Q: What does transition-state theory on HSE06-D3(BJ)//r2SCAN+rVV10 give for the reaction N-H* + Ru(tmm)(CO)3 → N-Ru(CO)3(tmm·H)* (Ru(tmm)(CO)3 = tricarbonyl(trimethylenemethane)ruthenium) at a full inhibitor layer of acetylacetone (enol) (bound by Hacac + NH2* → C5H7O2* + NH3; 3.4 per nm²), less one molecule per cell, on amorphous Si3N4 with 4.3 NH2 and 4.3 NH per nm² (1.16 nm² cell, gas at 10 Pa) (remark: not checked against measurements; its edge-sharing tetrahedra may be unusually reactive; one patch of a glass that a learned potential made; other bonds change too; the product can fall back, so it assumes a further step that takes 1 s; the slab has a lower form; with estimated vibrations)?
A: The log10 of the net rate per site in s⁻¹, ignoring competing reactions (150 °C) is -29.5, the log10 of the net rate per site in s⁻¹, ignoring competing reactions (250 °C) is -24.1 and the log10 of the net rate per site in s⁻¹, ignoring competing reactions (350 °C) is -21.7.

Task: estimate the transition-state theory on optB88-vdW//r2SCAN+rVV10 result for the reaction [C6H15O3Si]* + Hf(OtBu)4 → OtBu* + [C6H15O3Si]Hf(OtBu)3* (Hf(OtBu)4 = tetrakis(tert-butoxo)hafnium) at a full inhibitor layer of trimethoxy(propyl)silane (bound by Si(nPr)(OMe)3 → SiC6H15O3* + ½ H2; 1.9 per nm²), less one molecule per cell, on clean (0001) surface of ruthenium (1.57 nm² cell, gas at 10 Pa) (remark: not checked against measurements; an unconfirmed saddle; other bonds change too; with estimated vibrations).
Answer: log10 of the net rate per site in s⁻¹, ignoring competing reactions (150 °C) -14.5, log10 of the net rate per site in s⁻¹, ignoring competing reactions (250 °C) -12.4 and log10 of the net rate per site in s⁻¹, ignoring competing reactions (350 °C) -11.3

Q: What does transition-state theory on optB88-vdW//r2SCAN+rVV10 give for the reaction O-H* + AlMe3 → O-AlMe2* + CH4 (AlMe3 = trimethylaluminium) on amorphous SiO$_{2}$ with 4.1 OH/nm² (1.45 nm² cell, gas at 10 Pa) (remark: r2SCAN+rVV10 missed its lab check on sticking probabilities; one patch of a glass that a learned potential made; the slab has a lower form)?
A: The log10 of the net rate per site in s⁻¹, ignoring competing reactions (150 °C) is 4.5, the log10 of the net rate per site in s⁻¹, ignoring competing reactions (250 °C) is 4.4, the log10 of the net rate per site in s⁻¹, ignoring competing reactions (350 °C) is 4.4 and the log10 of the net rate per site in s⁻¹, ignoring competing reactions (450 °C) is 4.3.

Task: estimate the transition-state theory on r2SCAN+rVV10 result for the reaction [C2H5S]* + Hf(NMe2)4 → NMe2* + [C2H5S]Hf(NMe2)3 (Hf(NMe2)4 = tetrakis(dimethylamido)hafnium) at a full inhibitor layer of ethanethiol (bound by EtSH → C2H5S* + ½ H2; 6.1 per nm²), less one molecule per cell, on clean (111) surface of copper (1.48 nm² cell, gas at 10 Pa) (remark: not checked against measurements; from a constrained structure, not a true saddle; with estimated vibrations).
Answer: log10 of the net rate per site in s⁻¹, ignoring competing reactions (150 °C) -19.5, log10 of the net rate per site in s⁻¹, ignoring competing reactions (250 °C) -16.8 and log10 of the net rate per site in s⁻¹, ignoring competing reactions (350 °C) -14.9

Q: What does transition-state theory on rev-vdW-DF2//r2SCAN+rVV10 give for the reaction SiMe2(nBu)(NMe2) → C8H20NSi* + H* (by C-H scission; SiMe2(nBu)(NMe2) = butyl(dimethylamino)dimethylsilane) on clean (110) surface of tungsten (1.13 nm² cell, gas at 10 Pa) (remark: this method missed its lab check on sticking probabilities; crowded by its periodic images)?
A: The log10 of the net rate per site in s⁻¹, ignoring competing reactions (150 °C) is 4.3, the log10 of the net rate per site in s⁻¹, ignoring competing reactions (250 °C) is 4.3, the log10 of the net rate per site in s⁻¹, ignoring competing reactions (350 °C) is 4.2 and the log10 of the net rate per site in s⁻¹, ignoring competing reactions (450 °C) is 4.0.

Task: estimate the transition-state theory on optB88-vdW//r2SCAN+rVV10 result for the reaction Ru(tmm)(CO)3 → Ru(tmm)(CO)2* + CO (Ru(tmm)(CO)3 = tricarbonyl(trimethylenemethane)ruthenium) at a full inhibitor layer of acetic acid (bound by AcOH + OH* → C2H3O2* + H2O; 4.1 per nm²) on native oxide of molybdenum, modeled as amorphous MoO$_{3}$ with 4.1 OH per nm² (1.46 nm² cell, gas at 10 Pa) (remark: not checked against measurements; a structure isn't fully relaxed; from a constrained structure, not a true saddle; one patch of a glass that a learned potential made; the reference layer relaxed to a lower form; with estimated vibrations).
Answer: log10 of the net rate per site in s⁻¹, ignoring competing reactions (150 °C) -12.1, log10 of the net rate per site in s⁻¹, ignoring competing reactions (250 °C) -9.8 and log10 of the net rate per site in s⁻¹, ignoring competing reactions (350 °C) -8.2

Task: estimate the transition-state theory on r2SCAN+rVV10 result for the reaction Ru(EtCp)2 → C14H17Ru* + H* (by C-H scission; Ru(EtCp)2 = bis(ethylcyclopentadienyl)ruthenium) at a full inhibitor layer of butanal (bound by butanal → C4H7O* + ½ H2; 5.9 per nm²) on clean (110) surface of molybdenum (1.54 nm² cell, gas at 10 Pa) (remark: not checked against measurements; a higher saddle may lie on the way; assumes that the H is carried off; the inhibitors move aside, over an unknown barrier; with estimated vibrations).
Answer: log10 of the net rate per site in s⁻¹, ignoring competing reactions (150 °C) -25.8, log10 of the net rate per site in s⁻¹, ignoring competing reactions (250 °C) -21.2 and log10 of the net rate per site in s⁻¹, ignoring competing reactions (350 °C) -18.0

Q: What does transition-state theory on HSE06-D3(BJ)//r2SCAN+rVV10 give for the reaction [C2H5O]* + Ru(tmm)(CO)3 → [C2H5O]Ru(tmm)(CO)2* + CO (Ru(tmm)(CO)3 = tricarbonyl(trimethylenemethane)ruthenium) at a full inhibitor layer of ethanol (bound by EtOH + OH* → C2H5O* + H2O; 4.1 per nm²), less one molecule per cell, on amorphous TiO$_{2}$ with 4.1 OH/nm² (1.46 nm² cell, gas at 10 Pa) (remark: not checked against measurements; an unconfirmed saddle; one patch of a glass that a learned potential made; with estimated vibrations)?
A: The log10 of the net rate per site in s⁻¹, ignoring competing reactions (150 °C) is -13.5, the log10 of the net rate per site in s⁻¹, ignoring competing reactions (250 °C) is -11.1 and the log10 of the net rate per site in s⁻¹, ignoring competing reactions (350 °C) is -9.5.